crystal; space group; functional; result
rhodium trifluoride (RhF3); R-3c; GW (G₀W₀@r²SCAN); calculated E_gap 2.9 eV
strontium hafnium sulfide (SrHfS3); C2/m; r2SCAN; "number of electrons in occupied 5d states per Hf atom 2.5; number of electrons in occupied 3p states per S atom 4.9; normalized first moment of the occupied S 3p projected density of states about the VBM -2.18 eV"
LaRhGa4; Cmcm; r2SCAN; "partial DOS of La 5d states at EF per eV and La atom 0.34; partial DOS of La 4f states at EF per eV and La atom 0.089; partial DOS of Rh 4d states at EF per eV and Rh atom 0.30; partial DOS of Ga 4s states at EF per eV and Ga atom 0.044; partial DOS of Ga 4p states at EF per eV and Ga atom 0.20"
YZr7; Fm-3m; r2SCAN; "reflectivity for light of wavelength 450 nm 53 %; reflectivity for light of wavelength 550 nm 54 %; reflectivity for light of wavelength 633 nm 58 %; reflectivity for light of wavelength 650 nm 59 %"
Sc8CN3S3; R-3m; r2SCAN; "number of electrons in occupied 3d states per Sc atom 1.7; occupied Sc 3d band center relative to the Fermi level -3.12 eV; number of electrons in occupied 2p states per C atom 3.5; occupied C 2p band center relative to the Fermi level -2.59 eV; number of electrons in occupied 2p states per N atom 4.3; occupied N 2p band center relative to the Fermi level -4.17 eV"
Ba6Cu3N5; P42mc; r2SCAN; "⟨V_Bader⟩(Ba) 27.8 Å3; ⟨V_Bader⟩(Cu) 19.1 Å3; ⟨V_Bader⟩(N) 18.2 Å3"
NiZrSnS3; Cmcm; r²SCAN+rVV10; density of states at the Fermi energy 0.064 per eV per atom
Eu2PdSi3; P6/mmm; r2SCAN; "reflectivity for light of wavelength 450 nm 38 %; reflectivity for light of wavelength 550 nm 40 %; reflectivity for light of wavelength 633 nm 41 %; reflectivity for light of wavelength 650 nm 41 %"
Sr2BiAlO6; P21/c; r2SCAN; average electron effective mass 0.52 m_e
UNiP2; I4/mmm; r2SCAN; calculated electronic band gap Eg with SOC included 0.00 eV
Ca6RhPt; Amm2; r²SCAN+rVV10; density of states at the Fermi energy 0.54 per eV per atom
LiMnFeF6; P321; r²SCAN+U shifted to the HSE06 gap; "n⊥c (λ = 589 nm) 1.62; refractive index at 589 nm for light polarized along c 1.61"
Ti2Ni21B6; Fm-3m; r2SCAN; "net magnetization 0.027 T; spin polarization of the density of states at the Fermi level -8 %"
IrZn2; I4/mmm; r2SCAN; "L* (CIELAB colour) 76; colour parameter a* 3; CIELAB b* (+ yellow, − blue) 2; CIELAB chroma C* 4"
Sr3Au6Ge2Si; P-3m1; r2SCAN; "L* (CIELAB colour) 75; colour parameter a* 0.00; CIELAB b* (+ yellow, − blue) -2; CIELAB chroma C* 2"
HoNiGa2; Cmcm; r2SCAN; "average QTAIM charge of Ho 1.53 e; average QTAIM charge of Ni -0.84 e; average QTAIM charge of Ga -0.34 e"